Simulation summary

Formula; Space group; System; Functional; ΔE_sub [eV]
tetragonal La8GeSe7; I4/mmm; S on the Se site (S_Se) (site 2 of 2), substitution level 1/14; PET-MAD-S 1.6 (machine-learned potential); -0.27